Calculated properties

## CuGaGe₂P₄ (Pmm2, No. 25)
DFT-HSE06 results
calculated energy band gap: 0.00 eV

## Ni2PdAl2 (I4/mmm)
DFT-r2SCAN results
Fermi velocity (RMS average): 6.23 10⁵ m/s

## CsCl-type ThTe
phonons alone in r2SCAN, at 300 K results
r2SCAN electron mean free path at 300 K: 26.0 nm

## CaLu₃Pd₄ (Im3̄m, No. 229)
DFT-PBEsol results
enthalpy of formation: -0.83 eV/atom

## RbK₃Nb₃SbO₁₂ (Cm, No. 8)
PBE0 results
net magnetization: 0.00 μB per atom

## Na₂PtCl₆ (P2₁/c, No. 14)
r2SCAN+rVV10 results
minimum optical vibrational frequency: 36 cm-1
highest optical phonon frequency for q → 0 including the nonanalytic term: 341 cm-1
vibrational frequency of sodium moving in phase with its own copies: 136 cm-1

## LiCuAs₂ (P2₁/c, No. 14)
DFT-r2SCAN results
atomic volume: 17.6 Å3/atom

## BaP (Fm-3m)
DFT-r2SCAN results
crystallographic density Dx: 3.90 g/cm³
E_coh per atom: 3.50 eV/atom
density of states at the Fermi level: 1.439 per eV per atom

## BaPd (P6₃/mmc, No. 194)
isotropic Eliashberg theory in PBEsol results
isotropic Eliashberg Tc: 0.0 K

## VMnCo₂ (Fm3̄m, No. 225)
DFT-r2SCAN results
largest atomic magnetic moment: 3.36 μ_B
μ0M: 1.45 T
magnitude of the spin polarization at the Fermi level: 74 %
energy by which FM order is favored over the best competing order: 110 meV per magnetic atom

## LaSnSbO₆ (P312, No. 149)
a calculation of effective masses (r2SCAN on HSE06's structure, without spin-orbit coupling) results
mean hole effective mass mh*: 4.27 m0
m*_DOS,e: 0.47 m0
electron effective mass in the lightest direction: 0.44 m0
heaviest principal electron mass: 0.55 m0
splitting between the lowest and next conduction bands at the conduction band minimum: 1.49 eV
hole DOS mass: 14.13 m0

## Tb₃InSb₄ (Pm3̄m, No. 221)
r2SCAN+rVV10 results
enthalpy of formation: -0.99 eV/atom

## AgZnF₃ (R3̄c, No. 167)
DFT-HSE06 results
calculated energy band gap: 3.72 eV

## Li₂CaC₆P (R3m, No. 160)
r2SCAN+rVV10, for the best-conducting or the mean polarisation results
lowest plasmon energy for the most conductive or the average polarisation: 1.85 eV

## Ba₂La₃P₃H₄ (I4/mmm, No. 139)
r2SCAN with independent particles and G0W0's gap, where absorption reaches 1 per μm results
absorption onset (α = 1 μm⁻¹): 0.52 eV

## KSmCu2As2 (P63/mmc)
DFT-r2SCAN results
enthalpy of formation: -0.79 eV/atom